Simulation summary

Q: What does HSE06 give for a neutral hafnium antisite on the yttrium site (site 1 of 2) in CaY2HfP4 (P2/m, #10) (simulation box of 32 atoms)?
A: The density of states N(E) averaged over approximately EF ± 0.4 eV is 0.105 states/eV per atom.

Q: What does HSE06 give for a (100)-oriented surface of ordered Cd0.2Zn0.8Te (I-4, #82) (4.9 Å thin film)?
A: The theoretical Eg (direct) is 2.720 eV.

Task: estimate the PBEsol result for IrSiTe (P21/c).
Answer: mean atomic volume 19.2 Å^3/atom

Q: What does sX-LDA give for the (010) surface of AgTl3Te2 (P21/c) (11.1 Å film) (remark: doubtful: differences from other cells or methods may come from unequal k-meshes, smearings or other settings)?
A: The theoretical Eg (direct) is 1.085 eV.

Task: estimate the r2SCAN+rVV10 result for scandium substituting for antimony in SnSb2Te4 (R-3m, #166) (1 out of 8).
Answer: cell parameter a 4.321 Å, lattice constant c 42.12 Å, ⟨dNN⟩ (dopant site, 6-fold coordination) 2.970 Å and volume change per atom -0.440 %

Task: estimate the r2SCAN result for a (100)-oriented surface of RbAuSe (Cmcm, #63) (13.5 Å thin film).
Answer: theoretical band gap 2.16 eV

Q: What does r2SCAN give for the (11-20) surface of Co3Cu2Al2 (R3m) (6.5 Å film)?
A: The surface formation energy is 1.57 J/m2.

Task: estimate the r2SCAN result for Ag2Al2S2TeSe (P1, #1).
Answer: formation energy from the elements -0.73 eV per atom

Q: What does r2SCAN+D3(BJ) give for a (11-20)-oriented surface of MgTi2C (R-3m, #166) (6.1 Å thin film) (remark: doubtful: it includes the strain energy of another functional's geometry)?
A: The surface formation energy is 2.50 J/m2.

Task: estimate the r2SCAN result for Co4Cu (I4/m, #87).
Answer: theoretical band gap 0.00 eV

Q: What does LDA give for the (100) surface of HgC4N2H4Br2 (C2/m) (11.9 Å film)?
A: The EA is 4.15 eV.

Task: estimate the SevenNet-0 (machine-learned potential) result for a neutral cadmium-site vacancy in ordered Cd0.5Zn0.5O (I-42d, #122) (32-atom cell, chemical potentials of the pure elements).
Answer: defect formation energy 4.25 eV

Q: What does PBEsol give for a (100)-oriented surface of AgCuZn2 (I-4m2, #119) (7.4 Å thin film)?
A: The surface formation energy is 1.34 J/m2.

Task: estimate the TM result for NiPdSi2 (P4mm, #99).
Answer: mean atomic volume 12.6 Å^3/atom

Q: What does HSE06 give for a (10-10)-oriented surface of RuCoCu (P-3m1, #164) (8.9 Å thin film)?
A: The magnetic moment is 1.10 Bohr magnetons per atom.

Task: estimate the r2SCAN result for RuNiPt4 (Amm2, #38).
Answer: formation energy from the elements 0.01 eV per atom

Task: estimate the HISS result for Ga8NP7 (R3, #146).
Answer: theoretical widest DOS gap near the Fermi level EF 0.886 eV and theoretical energy of the lowest unoccupied state relative to the highest occupied state 0.886 eV

Q: What does HSE06 give for germanium substituting for gallium (next to 6 Ga, 3 Nb and 3 V) in Nb3VGa2C2 (P3m1, #156) (1 out of 8)?
A: The ΔE_sub is 0.06 eV.

Task: estimate the HSE06 result for the (110) surface of RuCo4Ni3 (Pmm2) (10.1 Å film).
Answer: theoretical band gap 0.00 eV

Task: estimate the r2SCAN+D3(BJ)-ATM result for In3Ga2P4Sb (Cm, #8).
Answer: hole conductivity effective mass (directional harmonic mean) 0.155 mₑ

Q: What does vdW-DF3-opt2 give for cadmium substituting for magnesium (site 2 of 2) in Mg2Zn3SSe4 (R3m, #160) (1 out of 8)?
A: The ΔE_sub is 1.51 eV.

Task: estimate the MACE-MPA-0 (machine-learned potential) result for Sc8Te5S3Se2 (P1, #1).
Answer: bulk modulus 49 GPa

Q: What does PBEsol give for platinum substituting for palladium (site 2 of 3) in IrPd5 (P-6m2, #187) (1 out of 45)?
A: The density of states N(E) averaged over approximately EF ± 0.4 eV is 1.719 states/eV per atom.

Q: What does vdW-DF3-opt1 give for Pt substituting for Au (next to 8 Au and 4 Cu) in Au4Cu (I4/mmm) (1 in 20) (remark: doubtful: the k-mesh, or the interpolation on it, may be too coarse)?
A: The density of states N(E) averaged over approximately EF ± 0.4 eV is 0.270 states/eV per atom.